Simulation summary

Compound	Space group	Theory	Formation energy [eV/atom]
tetragonal HfWC2	#141	r2SCAN	-0.43
orthorhombic LiAl7As6S2	#26	r2SCAN+rVV10	-0.80